Sr2ScO3Cl (P4/nmm), (100) surface, 10.2 Å film / HSEsol / ionization potential 5.3 eV